crystal  space group  system  functional  remark  apparent activation energy for a-axis diffusion by the Sc vacancy mechanism at 300 °C, vacancy formation plus migration [eV]  apparent a-axis diffusion activation energy at 300 °C, Sc antisite–vacancy complex mechanism, formation plus migration [eV]  effective diffusion activation energy E_a at 300 °C, Sc self-interstitial mechanism, a direction, sum of formation and migration energies [eV]  effective diffusion activation energy E_a at 300 °C, Si self-interstitial mechanism, a direction, sum of formation and migration energies [eV]
ScSi  Cmcm  0.2 at.% excess Sc  r2SCAN + dilute-defect thermodynamics  this method missed its lab check on diffusion in compounds  6.03  3.31  4.91  6.49